{"formula": "monoclinic Fe4Pt2Pd2Ni (1 0 0) surface", "sg": "C2/m, #12", "case": "16.1-Å-thick slab", "xc": "HSE06", "density of electronic states g(E) within roughly 0.2 eV on either side of the Fermi level [states/eV per atom]": 0.362, "spin polarization P close to the Fermi level [%]": -37.91, "largest single-site spin moment (m_max) [μ_B]": 3.553}
{"formula": "In2PAs", "sg": "P4/mmm", "case": "(110) surface, 13.9 Å film", "xc": "mBEEF", "density of electronic states g(E) within roughly 0.2 eV on either side of the Fermi level [states/eV per atom]": 0.616}
{"formula": "ZrTa8Nb2", "sg": "C2/m", "case": "(001) surface, 14.3 Å film", "xc": "PBEsol", "density of electronic states g(E) within roughly 0.2 eV on either side of the Fermi level [states/eV per atom]": 1.234}
{"formula": "MnNi5", "case": "(10-10)-oriented film, ~7 Å thick ({11-20} of the parent hexagonal lattice), outermost Ni replaced by Pt", "xc": "MS-B86bl", "density of electronic states g(E) within roughly 0.2 eV on either side of the Fermi level [states/eV per atom]": 1.051, "spin polarization P close to the Fermi level [%]": -37.62, "largest single-site spin moment (m_max) [μ_B]": 3.577}
{"formula": "cubic AuInSb (1 1 0) surface", "sg": "F-43m, #216", "case": "11.8-Å-thick slab", "xc": "HSE06", "density of electronic states g(E) within roughly 0.2 eV on either side of the Fermi level [states/eV per atom]": 0.427}
{"formula": "tetragonal Mo2GeSi3", "sg": "P4mm, #99", "xc": "r²SCAN", "density of electronic states g(E) within roughly 0.2 eV on either side of the Fermi level [states/eV per atom]": 0.075}
{"formula": "Ca8PN4", "sg": "F-43m", "case": "(001) surface, 15.7 Å film", "xc": "HSE06", "density of electronic states g(E) within roughly 0.2 eV on either side of the Fermi level [states/eV per atom]": 0.210}
{"formula": "hexagonal WNi2 (10-10) surface", "sg": "P6/mmm, #191", "case": "10.5-Å-thick slab", "xc": "HSE06", "density of electronic states g(E) within roughly 0.2 eV on either side of the Fermi level [states/eV per atom]": 0.695}
{"formula": "tetragonal Ba5Mg (1 1 0) surface", "sg": "P4/mmm, #123", "case": "12.3-Å-thick slab", "xc": "PBEsol", "density of electronic states g(E) within roughly 0.2 eV on either side of the Fermi level [states/eV per atom]": 1.667}
{"formula": "YZn2Ga", "sg": "P63/mmc", "case": "(10-10) surface, 11.1 Å film", "xc": "r²SCAN+D3(BJ)-ATM", "density of electronic states g(E) within roughly 0.2 eV on either side of the Fermi level [states/eV per atom]": 0.319}
{"formula": "CaAu2AgZn2", "sg": "P-3m1", "case": "(10-10) surface, 7.7 Å film", "xc": "SG4", "remark": "doubtful", "density of electronic states g(E) within roughly 0.2 eV on either side of the Fermi level [states/eV per atom]": 0.315}
{"formula": "Co3Ni2O8", "sg": "C2/m", "case": "(100) surface, 13.3 Å film", "xc": "vdW-DF", "density of electronic states g(E) within roughly 0.2 eV on either side of the Fermi level [states/eV per atom]": 0.611, "spin polarization P close to the Fermi level [%]": 15.08, "largest single-site spin moment (m_max) [μ_B]": 1.164}
{"formula": "tetragonal CaLa4Ag5 (1 1 0) surface", "sg": "P4/mmm, #123", "case": "7.8-Å-thick slab", "xc": "r²SCAN", "density of electronic states g(E) within roughly 0.2 eV on either side of the Fermi level [states/eV per atom]": 0.951}
{"formula": "AgS2", "sg": "Fmmm", "case": "sheet, 3 layers", "xc": "rVV10", "density of electronic states g(E) within roughly 0.2 eV on either side of the Fermi level [states/eV per atom]": 0.174}
{"formula": "tetragonal Ti4CSb2 (0 0 1) surface", "sg": "I4/mmm, #139", "case": "7.0-Å-thick slab", "xc": "HSE06", "density of electronic states g(E) within roughly 0.2 eV on either side of the Fermi level [states/eV per atom]": 0.640}
{"formula": "tetragonal CaPd2Au4 (1 0 1) surface", "sg": "I4/mmm, #139", "case": "8.4-Å-thick slab", "xc": "rev-vdW-DF2", "remark": "doubtful", "density of electronic states g(E) within roughly 0.2 eV on either side of the Fermi level [states/eV per atom]": 0.392}